V6WSi (space group Pm-3, cubic)
functional: optB88-vdW
density of states within about 0.2 eV of the Fermi level: 0.835 states/eV per atom

TaMnPd6 (space group P4/mmm, tetragonal), at 10 GPa
functional: r2SCAN
density of states within about 0.2 eV of the Fermi level: 0.281 states/eV per atom
spin polarisation near the Fermi level: 19.60 %
shear modulus (Hill average): 101.8 GPa
Young's modulus (Hill average): 267.5 GPa
elastic constant C11: 332.0 GPa
elastic constant C12: 198.2 GPa

YTi2S4I (space group P4/mmm, tetragonal), (001)-plane biaxial strain: -3%, cell clamped out of plane
functional: LDA
density of states within about 0.2 eV of the Fermi level: 0.625 states/eV per atom

L12 TiPd3, under uniaxial strain of -2.4% in the [111] direction
functional: rSCAN
density of states within about 0.2 eV of the Fermi level: 0.509 states/eV per atom
mean Fermi velocity: 2.309 10⁵ m/s
energy relative to the unstrained cell: 8.635 meV/atom
uniaxial stress, positive in tension: -7.557 GPa

CoFePdNi (space group P2/m)
functional: TM
density of states within about 0.2 eV of the Fermi level: 0.681 states/eV per atom
mean Fermi velocity: 3.794 10⁵ m/s
spin polarisation near the Fermi level: -59.66 %
largest spin moment on one atom: 2.859 μB

PtCuAsO (space group P4/nmm, tetragonal)
functional: LDA
remark: doubtful
density of states within about 0.2 eV of the Fermi level: 0.488 states/eV per atom

RuPtPdCu (space group F-43m)
functional: HSE12s
density of states within about 0.2 eV of the Fermi level: 0.470 states/eV per atom
spin polarisation near the Fermi level: -53.36 %
largest spin moment on one atom: 2.808 μB

MnCoB2 (space group Pmc21, orthorhombic), at 2 GPa
functional: PBEsol
density of states within about 0.2 eV of the Fermi level: 0.642 states/eV per atom
spin polarisation near the Fermi level: -38.23 %
largest spin moment on one atom: 1.605 μB
magnetocrystalline anisotropy (positive for an easy axis): 0.000 meV/atom
magnetocrystalline anisotropy per volume (positive for an easy axis): -0.001 MJ/m³
orbital moment of the most magnetic element: 0.009 μB

CrCo (space group Pnma), at 10 GPa
functional: optB86b-vdW
density of states within about 0.2 eV of the Fermi level: 1.138 states/eV per atom

Ti3TaTl2C2 (space group P3m1, trigonal), at 6 GPa
functional: MS0
density of states within about 0.2 eV of the Fermi level: 0.337 states/eV per atom

CeInOSe2 (space group P4/nmm, tetragonal)
functional: PBEsol
density of states within about 0.2 eV of the Fermi level: 1.703 states/eV per atom
spin polarisation near the Fermi level: 80.02 %
largest spin moment on one atom: 0.474 μB

CrAl2Mo2C5 (space group R3m)
functional: SCAN+rVV10
density of states within about 0.2 eV of the Fermi level: 0.455 states/eV per atom
spin polarisation near the Fermi level: 16.75 %
largest spin moment on one atom: 2.075 μB